Computed values

PBEsol run on Ti4MoBi in C2/m, (010) surface, 5.1 Å film finished: D(E) averaged from about 0.2 eV below to about 0.2 eV above EF = 1.312 states/eV per atom
r2SCAN run on (11-20) Mg4IrPtAl2 surface in P-6m2, t_film = 4.3 Å finished: D(E) averaged from about 0.2 eV below to about 0.2 eV above EF = 0.567 states/eV per atom
r2SCAN run on (100) Ni2AuIn2 surface in P4/mbm, t_film = 10.3 Å finished: D(E) averaged from about 0.2 eV below to about 0.2 eV above EF = 0.541 states/eV per atom
HSE06 run on (100) Y5Bi4Se surface in I4/m, t_film = 9.7 Å (remark: doubtful) finished: D(E) averaged from about 0.2 eV below to about 0.2 eV above EF = 0.352 states/eV per atom
r2SCAN+SOC run on (100) CaPt3P surface in I4mm, t_film = 8.0 Å finished: D(E) averaged from about 0.2 eV below to about 0.2 eV above EF = 0.385 states/eV per atom
HSE06 run on Cr2Rh3Zn in P4/mmm finished: D(E) averaged from about 0.2 eV below to about 0.2 eV above EF = 0.467 states/eV per atom, near-EF spin polarization = 45.74 %, largest local magnetic moment (spin contribution) = 3.063 μ_B
HSE06 run on Sr2InSn in Fm-3m, (110) surface, 11.3 Å film (remark: doubtful) finished: D(E) averaged from about 0.2 eV below to about 0.2 eV above EF = 0.515 states/eV per atom
LDA run on (110) K2NaZnF6 surface in Fm-3m, t_film = 5.9 Å finished: D(E) averaged from about 0.2 eV below to about 0.2 eV above EF = 0.610 states/eV per atom